First-principles data

Task: estimate the PET-OMat-S (machine-learned potential) result for a neutral Ir-on-Mg antisite (site 1 of 3) in CaMg4Ir intermetallic [Pmma] (relative to the pure elements, supercell of 24 atoms).
Answer: formation enthalpy 0.47 eV

Task: estimate the PET-OMat-S+D3(BJ) (machine-learned potential) result for a neutral Zn-site vacancy in wurtzite ZnS (36-atom simulation cell, S-rich chemical potentials).
Answer: formation enthalpy 2.41 eV

Q: What does r2SCAN+D3(BJ) give for a neutral Sc-site vacancy in Sc2InGaN4 (scandium indium gallium nitride) [Pmmm] (relative to the pure elements, supercell of 32 atoms)?
A: The formation enthalpy is 10.13 eV.

Q: What does SevenNet-0 (machine-learned potential) give for a neutral O-site vacancy (site 3 of 4) in CaPbTi2O6 (calcium lead titanium oxide) [Amm2] (relative to the pure elements, supercell of 30 atoms)?
A: The formation enthalpy is 5.41 eV.